| crystal | case | theory | result |
|---|---|---|---|
| one tantalum atom incorporated on the silicon sublattice in the outermost plane of the silicon-terminated (021) face of ZrSi2 | c < a < b setting | rev-vdW-DF2 | signed vertical distance of Ta above the clean slab's top atoms 0.24 angstrom; shift of Ta from its lattice site 0.27 angstrom; distance from the tantalum atom to its nearest silicon neighbor 2.51 angstrom; distance from the tantalum atom to its nearest zirconium neighbor 2.91 angstrom; net Bader charge of Ta -0.18 e; max. host atom displacement 0.09 angstrom |
| Ta in place of one Mo atom 0.7 Å below the Mo(111) surface | - | rev-vdW-DF2 | signed vertical distance of Ta above the clean slab's top atoms -0.65 angstrom; shift of Ta from its lattice site 0.08 angstrom; distance from the tantalum atom to its nearest molybdenum neighbor 2.69 angstrom; net Bader charge of Ta 0.33 e; max. host atom displacement 0.09 angstrom |